Computed values

amorphous InGaZnO4 of low density (5.24 g/cm³), O atom (bonded to 2 In and 1 Ga; 2.98 Å from the defect) at interstitial H (charge -1; as H on metal; nearest metals Zn at 1.8 Å, In at 1.9 Å, In at 2.8 Å, Ga at 2.8 Å and In at 3.1 Å) by LAK on r²SCAN geometries (remark: such values missed their lab check; a learned potential made the glass; usually not the lowest form at this charge) => ¹⁷O NMR quadrupolar coupling parameter C_Q 4.30 MHz